DFT results

zinc blende Al₀.₇₅Sc₀.₂₅N doped with 4.17% In on the cation sites (stress-free, one quasi-random Al34Sc12In2N48 cell) was studied in DFT (LDA) (remark: the same calculation in HSE06 missed its lab check), where its calculated band gap (counting any defect levels) equals 2.89 eV. Within r²SCAN ΔSCF on r²SCAN+rVV10 geometries, an O atom (bonded to C, and to Ir of the surface) of intact adsorbed EtCOOH on clean Ir(111) surface (coverage 0.98 per nm²) (remark: not checked against measurements) is found to have a core-level O 1s binding-energy shift (relative to O bonded to C in gaseous EtCOOH, after adding the adsorbate-free surface's work function) of -0.36 eV, an initial-state part of the O 1s shift (relative to O bonded to C in gaseous EtCOOH, after adding the adsorbate-free surface's work function) of 2.70 eV and a final-state (screening) part of the O 1s shift (relative to O bonded to C in gaseous EtCOOH, after adding the adsorbate-free surface's work function) of -3.06 eV. Within rev-vdW-DF2, CHC(O)O* dissociation to CC(O)O* + H* at the (321) surface of molybdenum is found to have a breaking C-H bond distance at the TS of 1.69 Å, an abs(ν_imag) at the TS, rigid slab of 886 1/cm, a total net Bader charge of the adsorbed species in the TS geometry of -1.87 e and a ZPE difference between transition state and initial state of -0.12 eV. Within r²SCAN+rVV10, a 5-atom W cluster on bare θ-TaN(0001), ending in Ta (unreacted with the surface) (remark: this method missed its lab check; a larger cell may hold a lower, longer shape; the slab's magnetism may be an artefact) is found to have an energy of the heaped or upright form less the flat-lying form of 1.31 eV. Within r²SCAN+rVV10, Mn_4 on single-layer MoS₂ (unreacted with the surface) (remark: this method missed its lab check; rests on an intact structure that is metastable against reacting with the surface; its magnetic state differs between methods) is found to have an energy of the heaped or upright form less the flat-lying form of -0.22 eV. Within PBE0-D3(BJ)//ωB97X-D3(BJ), the dipolar dissociation (DD) of an isolated Sc(SiH₃)₃ molecule by electron impact to give SiH₃⁻ and isomerized Sc(SiH₃)₂⁺ (remark: not checked against measurements) is found to have a thermodynamic energy threshold E_thr at 0 K of 6.82 eV. the gas-phase reaction Ta(NEt2)5 → Ta(NHEt)(NEt2)4 + C2H4 was studied in ωB97M-V//PBE0-D3(BJ) (remark: not checked against measurements), where its ΔH‡_298K for a single step equals 288.3 kJ mol⁻¹, its one-step Gibbs energy of the transition state relative to the reactants at 298 K and 1 bar equals 290 kJ mol⁻¹, its one-step Gibbs energy of the transition state relative to the reactants at 500 K and 1 bar equals 291 kJ mol⁻¹ and its one-step Gibbs energy of the transition state relative to the reactants at 700 K and 1 bar equals 291 kJ mol⁻¹. Within r²SCAN ΔSCF on r²SCAN+rVV10 geometries, a C atom (in C4H12N, which has no bond to the surface; bonded to 2 H, N and C; one of 2 alike) of reacted HNEt2 (turned into C4H12N (with H from the slab, with no bond to the surface)) on amorphous SiO₂ bearing 4.1 OH groups per square nanometer (coverage 0.69 per nm²) (remark: not checked against measurements; one small patch, and a learned potential made the glass; the surface is metastable, as it has a lower form; other products may be lower) is found to have a core-level C 1s binding-energy shift (relative to C bonded to 2 H, N and C in gaseous HNEt2) of 0.98 eV, an initial-state part of the C 1s shift (relative to C bonded to 2 H, N and C in gaseous HNEt2) of 1.73 eV and a final-state (screening) part of the C 1s shift (relative to C bonded to 2 H, N and C in gaseous HNEt2) of -0.75 eV.